Simulation summary

GaTi<sub>3</sub>N<sub>4</sub> (P3m1)
functional: r²SCAN
average volume per atom: 9.9 Å³ per atom